Task: estimate the r²SCAN+rVV10 result for Sc$_{2}$Te$_{5}$O$_{13}$(001) surface in P$\bar{1}$, triclinic (terminated by Te (out of TeO), with O (out of TeO) and O beneath).
Answer: calculated surface gap 3.23 eV